| Crystal | Symmetry | Case | Functional | Remark | Formation energy E_f [eV] |
|---|---|---|---|---|---|
| As₃Ga₈P₅ | P1, triclinic | neutral phosphorus vacancy (site 5 of 5), 32 atoms per supercell, pure elements as reference | TM | doubtful: it includes the strain energy of another functional's geometry | 3.3 |
| Al3BP2As2 | Pmm2 | neutral P-on-B antisite, 72-atom cell, from the pure elements | DFT (PBEsol) | doubtful | -0.1 |
| As₃Sc₁₀Se₃ | P6̄2m, hexagonal | neutral arsenic-on-scandium antisite (5-fold site), 32 atoms per supercell, pure elements as reference | DFT (LDA) | doubtful: it includes the strain energy of another functional's geometry | -0.1 |
| NiPd₂Se₄ | Imma, orthorhombic | neutral nickel-on-selenium antisite (next to 2 Ni and 2 Pd), 28 atoms per supercell, pure elements as reference | hybrid DFT (HSE06) | doubtful: it includes the strain energy of another functional's geometry | 1.9 |
| AlN₃Zr₄ | P6₃/mmc, hexagonal | neutral aluminum-on-nitrogen antisite (site 2 of 2), 48 atoms per supercell, pure elements as reference | DFT (PBEsol) | - | 7.2 |
| Br₂GeIRb | P2₁/m, monoclinic | neutral rubidium vacancy, 30 atoms per supercell, pure elements as reference | DFT (PBEsol) | - | 3.9 |
| RuSi₃Th | I4mm, tetragonal | neutral hydrogen in an interstitial position, 25 atoms per supercell, pure elements as reference | r2SCAN+SOC | doubtful: it includes the strain energy of another functional's geometry | 0.6 |
| Hf₂S₁₀TiV₂ | P3̄m1, trigonal | neutral titanium-on-vanadium antisite, 45 atoms per supercell, pure elements as reference | DFT (r2SCAN) | doubtful: it includes the strain energy of another functional's geometry | -1.5 |
| Cu₆PtZn | P4/mmm, tetragonal | neutral platinum vacancy, 32 atoms per supercell, pure elements as reference | DFT (PBEsol) | - | 2.1 |
| Ag₂Ti₃ | I4/mmm, tetragonal | neutral titanium vacancy (next to 8 Ti), 25-atom cell, Ag-rich growth conditions | DFT (PBEsol) | - | 1.8 |
| AuFe₂Hf₅ | I4/mcm, tetragonal | neutral gold vacancy, 32 atoms per supercell, pure elements as reference | DFT (r2SCAN) | - | 2.7 |
| Ga₂LaNi₄Y | P6̄m2, hexagonal | neutral gallium self-interstitial, 32 atoms per supercell, pure elements as reference | DFT (r2SCAN) | - | 0.4 |
| rock salt lead polonide | - | neutral lead-on-polonium antisite, 32-atom cell, Po-rich growth conditions | vdW-DF-cx | doubtful: it includes the strain energy of another functional's geometry | 2.3 |
| Ge₇Hf₁₀ | P3̄1m, trigonal | neutral hafnium vacancy (site 2 of 3), 34-atom cell, Ge-rich growth conditions | hybrid DFT (HSE06) | doubtful: it includes the strain energy of another functional's geometry | 0.9 |
| NiPt₉Ta₂ | P4/mmm, tetragonal | neutral platinum vacancy (site 4 of 4), 24 atoms per supercell, pure elements as reference | GAM | doubtful: it includes the strain energy of another functional's geometry | 2.3 |
| PdPt₁₄W | P4/mmm, tetragonal | neutral palladium-on-platinum antisite (site 3 of 5), 32 atoms per supercell, pure elements as reference | r2SCAN+SOC | - | -0.1 |
| Ba₂Cu₄GeSb₃ | P4̄m2, tetragonal | neutral copper vacancy (site 1 of 3), 30 atoms per supercell, pure elements as reference | DFT (r2SCAN) | - | 0.3 |
| TaSn3S2Se6 | P3m1 | neutral Se-on-Sn antisite (site 3 of 3), 48-atom cell, from the pure elements | TM | doubtful: it includes the strain energy of another functional's geometry | 2.2 |
| Nb6WC2N5 | P1 | neutral N-on-C antisite (next to 6 Nb), 28-atom cell, from the pure elements | DFT (PBEsol) | - | -2.1 |
| Ge₂MgSc₂ | P4/mbm, tetragonal | neutral germanium vacancy, 30 atoms per supercell, pure elements as reference | PET-MAD-S 1.6 (machine-learned potential) | - | 2.1 |
| NbO₈Ti₃ | Pmm2, orthorhombic | neutral niobium-on-titanium antisite (site 3 of 3), 24 atoms per supercell, pure elements as reference | DFT (PBEsol) | - | 2.2 |
| Ta4Nb2C3 | P3m1 | neutral B interstitial, 36-atom cell, from the pure elements | PET-OMAD-S (machine-learned potential) | - | -0.5 |
| GeI₂Sr₄Te | P2/m, monoclinic | neutral germanium-on-iodine antisite (site 1 of 2), 32 atoms per supercell, pure elements as reference | DFT (r2SCAN) | - | 3.5 |
| CdNa₂O₄Pb | P2/m, monoclinic | neutral sodium vacancy (site 1 of 2), 32 atoms per supercell, pure elements as reference | DFT (r2SCAN) | - | 4.4 |